DFT results

According to DFT (r2SCAN), ordered InAs0.25P0.75 (P-43m, #215) (remark: doubtful) has a ν (Hill average) of 0.285, a transverse sound velocity v_t of the polycrystalline aggregate of 2.584 km/s and a Debye temperature from elastic constants of 288.1 K.